Simulation summary

orthorhombic ScTlO<sub>2</sub> [Pmmn, #59] was studied in G0W0 with spin-orbit coupling, where its computed energy band gap equals 1.23 eV.

Within r2SCAN+rVV10, AgCuHgGeS4 [I-4] is found to have a computed energy band gap of 0.56 eV.

Within HSE, monoclinic BeP<sub>2</sub> [C2/c, #15] is found to have a computed energy band gap of 1.54 eV.

Within HSE, Sr2Bi2O2S3 [C2/m] is found to have a computed energy band gap of 2.10 eV.